- MnB, (001) film, about 8 Å thick, with Cr for the outermost Mn: PBE mean distance to the nearest neighbour 1.935 Å, height between the outermost atoms 6.980 Å, distance from a replaced site to the nearest atom of the rest of the film 2.103 Å
- quartz-type GeO$_{2}$(0001) slab, 13.4 Å film: PBE mean distance to the nearest neighbour 1.773 Å, distance between the film's outermost nuclei 10.91 Å, shortest distance between two atoms 1.764 Å
- monoclinic Al$_{2}$In$_{2}$N$_{3}$P(010) slab in Cm, #8, 8.8 Å film: PBEsol mean distance to the nearest neighbour 1.979 Å, distance between the film's outermost nuclei 8.082 Å, shortest distance between two atoms 1.791 Å
- rock-salt TiN in Fm-3m, (001) surface, 14.7 Å film: PBEsol mean distance to the nearest neighbour 2.070 Å, distance between the film's outermost nuclei 12.74 Å, shortest distance between two atoms 1.985 Å